First-principles data

Formula, Symmetry, System, Method, Remark, Result
hexagonal Laves phase YOs₂, -, relaxed using the r2SCAN functional, r2SCAN, -, ballistic conductance per area (across the (0001) plane) 0.804 ×10¹⁵ S/m²; ballistic conductance per area (across the (10-10) plane) 0.602 ×10¹⁵ S/m²; ballistic conductance per area (across the (11-20) plane) 0.611 ×10¹⁵ S/m²; ballistic conductance per area (across the (10-11) plane) 0.701 ×10¹⁵ S/m²
amorphous gallium-zinc oxide (5:1 Ga:Zn), -, "Ga atom (neighbours O at 1.84, 1.86, 1.88 and 1.88 Å; nearest metal Ga at 3.08 Å; 4.24 Å from the defect) at an O vacancy (charge +1; the missing O was bonded to 3 Ga and 1 Zn; nearest metals Ga at 1.7 Å, Ga at 2.1 Å, Ga at 2.1 Å, Zn at 2.7 Å and Ga at 3.5 Å)", r2SCAN, a learned potential made the glass; this form is never the stable one in HSE06, net s spin on the atom (in its PAW sphere) 0.004 electrons; net p spin on the atom (in its PAW sphere) 0.003 electrons; net d spin on the atom (in its PAW sphere) 0.001 electrons
the aqueous reaction HF + Si(NH2)3(OSiH3) → SiF(NH2)3 + SiH3(OH), -, "undissociated molecules at 1 mol/L in pure water, no explicit solvent", ωB97M-V/C-PCM//B3LYP-D4, checked against only a few measurements, Gibbs energy of reaction at 25 °C -35.8 kJ/mol
alpha-Al₂O₃, R-3c, point defect Agᵢ, HSE06, a lower state may be missing; the guest may have taken a host atom's site; this method missed its lab check on levels, emission width at 300 K (electron capture at charge +2) 0.84 eV
"Gd- and Nb-codoped o-ZrO₂ (Pca2₁), Gd at 3.12% and Nb at 3.12% of the cation sublattice", -, "stress-free cell, one SQS of composition Zr₃₀GdNbO₆₄, uniform +P to -P reversal, polar ↔ spacer layers", r2SCAN, the same calculation in r2SCAN+rVV10 missed its lab check; another path to the same state is lower; real films switch at far lower fields, intrinsic coercive field from the path's steepest slope (forward) 11.8 MV/cm; intrinsic coercive field from the path's steepest slope (backward) 11.9 MV/cm
interstitial F in amorphous In-Ga-Zn oxide (In:Ga:Zn = 4:1:1), -, "at a site where it rests at charge -1 as a fluoride ion, with F bonded to In at 2.13 Å, In at 2.17 Å, Fermi level at the conduction band minimum, against ½F2", r2SCAN, a learned potential made the glass; not checked against measurements; one site in one model; includes a lasting rearrangement of the glass, formation energy (charge -1) -3.07 eV
Ga-doped wurtzite Al₀.₈₃Sc₀.₁₇N with Ga on 16.7% of cation sites, -, "zero stress, one Al₃₂Sc₈Ga₈N₄₈ special quasirandom structure (SQS)", r2SCAN+rVV10, this method missed its lab check, optical permittivity perpendicular to c 4.78; optical permittivity along c 4.98
bare Mo(110) slab, -, "reaction GaMe3 → C3H8Ga* + H* (by C-H scission; GaMe3 = trimethylgallium), 1.12 nm² surface unit cell", RPBE//r2SCAN+rVV10, not checked against measurements, reaction energy (from the separated reactants to the adsorbed products) -0.56 eV
NiSi2, Fm-3m, "free-standing 0.62 nm thick (111) film, 6 atomic layers, both faces Si-terminated and cut 0.78 Å above the next Ni layer, with 8 H atoms/nm² adsorbed in an ordered layer on the top face, 300 K, current along [1-21]", RPBE on rescaled r2SCAN geometries, not checked against measurements, ballistic conductance per width 4.56 G₀/nm; ballistic conductance per cross-sectional area 0.559 ×10¹⁵ S/m²; ratio to the bulk's ballistic conductance per area 0.902; ratio to the bulk's conductivity (at the same constant relaxation time) 0.729; share of the ballistic conductance in the majority spin channel 35 %
amorphous InGaZnO₄ quenched at 270 K/ps, -, "Ga atom (neighbours O at 1.81, 1.87 and 1.92 Å; H at 1.62 Å; nearest metal Zn at 2.68 Å; 1.62 Å from the defect) at an O vacancy holding one H (charge -1; as H on metal; the missing O was bonded to 1 In, 1 Ga and 2 Zn; nearest metals Zn at 1.7 Å, Zn at 1.8 Å, Ga at 1.8 Å, In at 2.6 Å and Zn at 3.3 Å)", LAK on r2SCAN geometries, "such values missed their lab check; a learned potential made the glass; it may ionize in a larger cell; metals trap two of the electrons, and in HSE06 such forms are almost never as stable as charge +1", quadrupole coupling C_Q of ⁷¹Ga 19.7 MHz; field-gradient asymmetry η 0.74
an isolated pair of neutral Li and Ar atoms, -, "lowest electronic state found, head-on collision, by centre-of-mass energy", scalar-relativistic ωB97M-V, not checked against measurements, distance of closest approach (at 1 eV) 1.842 Å; distance of closest approach (at 3 eV) 1.548 Å; distance of closest approach (at 10 eV) 1.246 Å; distance of closest approach (at 30 eV) 0.960 Å; distance of closest approach (at 100 eV) 0.624 Å; distance of closest approach (at 300 eV) 0.4128 Å
Mo₃Si, Pm-3n, point defect Moᵢ, RPBE, not checked against measurements; its lowest form is Mo on Si's site plus Si interstitial, effective formation energy (stoichiometric crystal at 300 °C) 6.96 eV
Cu (fcc) sigma-9 (221)[1-10] symmetric tilt boundary containing Ti, -, 1 solute atom per 0.77 nm², r2SCAN, only its sign was checked against measurements, Rice-Wang change in the work of separation per solute atom (negative if embrittling) (solute at its most stable site on either fracture surface) -0.04 eV; change in the work of separation per area (solute at its most stable site on either fracture surface) -0.01 J/m²
the reaction Hf(N(CH3)2)2* → Hf(CH3NCH2)(N(CH3)2)* + H* on Hf/N-terminated HfN(100), -, -, RPBE//rev-vdW-DF2, "the program warned about an electronic state; the barrier may be too low, as DFT didn't follow the whole path", activation barrier from the adsorbed reactant 0.58 eV
gaseous Nb(OH)2⁻, -, "triplet, anion of: dihydroxoniobium", ωB97X-D3(BJ), -, Hirshfeld charge on the Nb atom -0.35 e; Hirshfeld charge on each hydroxo ligand -0.32 e; Hirshfeld spin population on the Nb atom 2.00; Hirshfeld spin population on each hydroxo ligand 0.00
β-Ga₂O₃, C2/m, "point defect Ni_Ga, most stable configuration of each charge state", HSE06, not checked against measurements, relaxation volume (charge 0) -2.5 Å³
amorphous In-Ga-Zn-O (In:Ga:Zn = 1:3:2), -, "Zn atom (neighbours O at 1.88, 2.02 and 2.27 Å; H at 1.57 Å; nearest metal Zn at 3.11 Å; 1.57 Å from the defect) at an O vacancy holding two H (charge 0; as two H on metals; the missing O was bonded to 1 Ga and 3 Zn; nearest metals Ga at 1.8 Å, Zn at 2.0 Å, Zn at 2.2 Å, Zn at 2.2 Å and Ga at 3.0 Å)", LAK on r2SCAN geometries, "such values missed their lab check; a learned potential made the glass; the sign means little, as η is near 1", quadrupole coupling C_Q of ⁶⁷Zn 38.8 MHz; field-gradient asymmetry η 0.88
wet-etch step in which HF in water breaks the Ge-H bond of Ge(OH)₃-H, -, "microsolvated by 3 extra waters, 1 mol/L etchant, associative route", r2SCAN-D4/SMD//B3LYP-D4, this method missed its lab check; ωB97M-V's barriers for Ge and SiGe are far above those from measured etch rates, "Gibbs energy barrier at 25 °C (largest rise from the reactants or any minimum reached first) 98.8 kJ/mol; log10 of the Eyring rate per bond in s⁻¹ (25 °C, 1 mol/L of etchant) -4.5"
transition state for the oxidative addition reaction IrCl(CO)₂ + H₂O → IrH(OH)Cl(CO)₂ in the gas phase, -, S = 0 pathway, ωB97X-D3(BJ), -, O-H distance (breaking bond) 1.51 Å; O-H Mayer bond order (breaking bond) 0.29; Ir-O distance (forming bond) 2.02 Å; Ir-O Mayer bond order (forming bond) 0.67; Ir-H distance (forming bond) 1.60 Å; Ir-H Mayer bond order (forming bond) 0.71
a free-standing (110) film of 6 cation layers cut from tetragonal (P42/nmc) HfO2, -, "indexed on a 3.6 × 3.6 × 5.2 Å cell, with 2 HCl taken up on each face per 26 Å² cell", one-shot HSE06 on r2SCAN+rVV10 orbitals and geometries, this method missed its lab check; it may have no barrier to the lower form; sensitive to the arrangement of H; only metastable; the k-mesh can miss a band edge, "ionisation energy (from the bulk band edge, mean of both faces) 9.62 eV"
gas-phase dissociation ZnMe(StBu)⁻ → Zn(StBu)⁻ + CH3, -, -, ωB97M-V//ωB97X-D3(BJ), not checked against measurements, dissociation energy at 0 K 1.46 eV
the gas-phase dissociation Rh(C2H4)(CO) → Rh(CO) + C2H4, -, -, r2SCAN-D4//ωB97X-D3(BJ), not checked against measurements, bond dissociation energy at 0 K 1.62 eV
perovskite SrTiO₃/LaAlO₃ (111) superlattice, -, "layer thicknesses of 3 and 1 cation planes, stress-free P1 structure", r2SCAN+rVV10, not checked against measurements, mean bond length of Al 1.910 Å; shortest bond of Al 1.907 Å; effective coordination number of Al 6; largest displacement of Al from its ideal site 0.01 Å; largest displacement of O from its ideal site 0.20 Å
bare W(110) slab, -, "reaction RuCp2 → Ru(C5H5)* + C5H5* (RuCp2 = bis(cyclopentadienyl)ruthenium), 1.13 nm² surface unit cell", RPBE//r2SCAN+rVV10, r2SCAN+rVV10 missed its lab check on barriers; a higher saddle may lie on the way; crowded by its periodic images, transition-state energy (relative to the separated reactants) -1.08 eV; largest barrier from a minimum on the path itself 0.38 eV